Simulation summary

With hybrid DFT (HSE06), we obtain for the (010) surface of Ga3Al2N2P3 [Cm] (7.1 Å film) a calculated smallest valence-to-conduction band gap at the same k-point of 2.537 eV.
Calculations on a neutral Ir vacancy in Zr2IrNi3Si4 [P-4m2] (40-atom cell) with DFT (r2SCAN) yield an average nearest-neighbor outward relaxation at the defect site of -0.210 Å and a displacement d_max of the most displaced host atom of 0.211 Å.